According to optB88-vdW//r2SCAN+rVV10, the reaction MoO2Cl2 → MoO2Cl2* (between the inhibitors) at a full inhibitor layer of bis(dimethylamino)dimethylsilane (bound by SiMe2(NMe2)2 → SiC6H17N2* + ½ H2; 1.9 per nm²) on bare ruthenium(0001) (slab cell with a surface area of 1.57 nm²) (remark: not checked against measurements; the inhibitors move aside, over an unknown barrier) has a reaction energy (from the separated reactants to the adsorbed products) of -2.41 eV. According to r2SCAN+rVV10//rev-vdW-DF2, CH2CH* → CH2C* + H* on Mo(111) (remark: not checked against measurements) has a reaction energy (each species adsorbed separately) of -0.49 eV.